Computed values

## In2SiGeO7 (Cm), -0.8% uniaxial strain along [001]
DFT-PBEsol results
electron effective mass: 0.29 m_e